First-principles data

When I-43d Bi4Si3O12(110) on Fm-3m PbSe(110) is calculated with r²SCAN+rVV10 with HSE06 band edges, the band offset VBM(Bi4Si3O12) − VBM(PbSe) is -2.56 eV.
When monoclinic ZrS3(001) with an orthorhombic Sr3GeO(100) overlayer is calculated with r²SCAN+rVV10 with HSE06 band edges, the band offset VBM(Sr3GeO) − VBM(ZrS3) is 1.22 eV and the band offset CBM(Sr3GeO) − CBM(ZrS3) is -0.09 eV.
We ran r²SCAN+rVV10 with HSE06 band edges on hexagonal CaAgP(10-10) with a hexagonal BeO(11-20) overlayer and found that its band offset VBM(BeO) − VBM(CaAgP) is -5.27 eV and its band offset CBM(BeO) − CBM(CaAgP) is 4.18 eV.
When cubic GaP(110) with a monoclinic Ga2Se3(010) overlayer is calculated with r²SCAN+rVV10 with HSE06 band edges, the band offset VBM(Ga2Se3) − VBM(GaP) is -0.58 eV and the band offset CBM(Ga2Se3) − CBM(GaP) is -0.73 eV.
We ran r²SCAN+rVV10 with HSE06 band edges on orthorhombic CoAsS(010) with an orthorhombic FeP2(101) overlayer and found that its band offset VBM(FeP2) − VBM(CoAsS) is 0.23 eV and its band offset CBM(FeP2) − CBM(CoAsS) is 0.06 eV.
We ran r²SCAN+rVV10 with HSE06 band edges on orthorhombic MoO3(100) with a cubic GaSb(100) overlayer and found that its band offset VBM(GaSb) − VBM(MoO3) is 3.12 eV and its band offset CBM(GaSb) − CBM(MoO3) is 0.53 eV.
When tetragonal MgSiAs2(001) with a tetragonal CdSnP2(100) overlayer is calculated with r²SCAN+rVV10 (remark: not checked against measurements), the band offset VBM(CdSnP2) − VBM(MgSiAs2) is 0.01 eV and the band offset CBM(CdSnP2) − CBM(MgSiAs2) is -0.60 eV.
We ran r²SCAN+rVV10 with HSE06 band edges on pyrochlore Ca2Ta2O7(110) with an orthorhombic GeS(001) overlayer and found that its band offset VBM(GeS) − VBM(Ca2Ta2O7) is 1.60 eV and its band offset CBM(GeS) − CBM(Ca2Ta2O7) is -0.42 eV.
When hexagonal CdSe(10-10) with a rhombohedral Bi2Se3(0001) overlayer is calculated with r²SCAN+rVV10 with HSE06 band edges, the band offset VBM(Bi2Se3) − VBM(CdSe) is -0.17 eV.
When tetragonal Cu2CdSnS4(001) with a cubic PbTiO3(100) overlayer is calculated with r²SCAN+rVV10 with HSE06 band edges, the band offset VBM(PbTiO3) − VBM(Cu2CdSnS4) is -0.59 eV and the band offset CBM(PbTiO3) − CBM(Cu2CdSnS4) is 1.04 eV.
We ran HSE06 hybrid DFT on tetragonal ZnSnAs2(110) with a tetragonal InGaAs2(100) [zincblende (110)] overlayer (remark: not checked against measurements) and found that its band offset VBM(InGaAs2) − VBM(ZnSnAs2) is -0.01 eV and its band offset CBM(InGaAs2) − CBM(ZnSnAs2) is -0.08 eV.
We ran r²SCAN+rVV10 with HSE06 band edges on trigonal HfS2(0001) with a zircon-type HfSiO4(101) overlayer and found that its band offset VBM(HfSiO4) − VBM(HfS2) is 0.04 eV and its band offset CBM(HfSiO4) − CBM(HfS2) is 5.48 eV.
We ran r²SCAN+rVV10 with HSE06 band edges on cubic CaSe(100) with a tetragonal ScPO4(110) overlayer and found that its band offset VBM(ScPO4) − VBM(CaSe) is -3.65 eV and its band offset CBM(ScPO4) − CBM(CaSe) is 0.21 eV.
We ran r²SCAN+rVV10 with HSE06 band edges on P3121 BiPO4(0001) on P63mc InN(0001)A and found that its band offset VBM(BiPO4) − VBM(InN) is -1.15 eV.
We ran r²SCAN+rVV10 with HSE06 band edges on tetragonal PbTiO3(100) with a hexagonal ZnS(10-10) [4H polytype] overlayer and found that its band offset VBM(ZnS) − VBM(PbTiO3) is 0.52 eV and its band offset CBM(ZnS) − CBM(PbTiO3) is 1.10 eV.
We ran r²SCAN+rVV10 with HSE06 band edges on F-43m InSb(110) on F-43m CdTe(110) and found that its band offset VBM(InSb) − VBM(CdTe) is 0.74 eV and its band offset CBM(InSb) − CBM(CdTe) is -0.47 eV. Measurements on the interface of InSb with CdTe find a valence band offset of 0.87 eV (in size, (100) face, room temperature deposit, not ordered, abrupt interface, soft X-ray photoemission).